## Co₄PtPd₂Ni₃ (P4mm), under 10 GPa
DFT-r2SCAN results
calculated E_gap: 0.0 eV

## Rb₃KZn₂Pb₂ (Pm)
DFT (LDA) results
remark: doubtful: the gap is so narrow that the bands may be crossed or inverted
calculated E_gap: 0.1 eV